Computed values

formula; system; functional; remark; core-level Se 3d binding-energy shift (relative to the perfect crystal) [eV]
2H-WSe2; point defect N_Se, 2H polytype, at the measured lattice, charge -1, atom: Se with 3 W at 2.54 Å and 1 N at 2.85 Å, 2.9 Å from the defect; PBEsol ΔSCF on r2SCAN geometries; such values missed their lab check, which had only other elements; -0.52